formula	space group	system	method	remark	formation energy [eV]
monoclinic aluminium niobate (AlNbO4)	P2/c, No. 13	neutral missing Al atom (v_{Al}), 48-atom supercell, elemental reference states	PBEsol	-	12.49
hexagonal N4NbTa2Zr	P-6m2, No. 187	neutral missing Nb atom (v_{Nb}), 32-atom supercell, elemental reference states	MS-B86bl	doubtful: it includes the strain energy of another functional's geometry	2.10
orthorhombic CaCdPd	Pnma, No. 62	neutral missing Ca atom (v_{Ca}), 24-atom supercell, elemental reference states	LDA	doubtful: it includes the strain energy of another functional's geometry	3.45
monoclinic As2BaGeO8	C2/m, No. 12	neutral antisite Ge on the As sublattice (Ge_{As}), 36-atom supercell, elemental reference states	MACE-MPA-0 (machine-learned potential)	-	0.14
monoclinic Al2GaPSb2	Cm, No. 8	neutral missing Sb atom (v_{Sb}), 30-atom supercell, elemental reference states	r²SCAN	doubtful	3.39
Cs4CaF5	I4/m	neutral Cs vacancy, 30-atom cell, from the pure elements	HSE06	doubtful: it includes the strain energy of another functional's geometry	0.15
monoclinic ordered AlAs0.875Sb0.125	Cm, No. 8	neutral O interstitial (O_{i}), 48-atom supercell, elemental reference states	LDA	doubtful: it includes the strain energy of another functional's geometry	-1.99
monoclinic AsNa2Tl	P2_1/m, No. 11	neutral native Na interstitial (Na_{i}), 32-atom supercell, elemental reference states	MS0	doubtful: it includes the strain energy of another functional's geometry	0.42